amorphous HfO2 with 6.7 OH per nm², carrying the product of O-H* + Ru(EtCp)(dmpd) → O-Ru(EtCp)* + Hdmpd, H2 adsorbed, 1.19 nm² cell, gas at 10 Pa by transition-state theory on HSE06-D3(BJ)//r2SCAN+rVV10 (remark: not checked against measurements; one patch of a glass that a learned potential made; the reference surface relaxed to a lower form) → log10 of the fractional coverage of physisorbed or chemisorbed intact molecules in equilibrium with the gas at 250 °C, not counting reactions -8.8